DFT results

formula, space group, system, method, volume [Å³ per atom]
Ga2GeSe, No. 122, P = 4 GPa, PBEsol, 22.2
La4Pd2Zn2BC, No. 139, -, AM05, 22.4
Au3Ga, No. 221, -, PBEsol, 16.7
BSi2As, No. 122, "biaxial ε_∥ = -0.75%, (001) plane", PBEsol, 16.0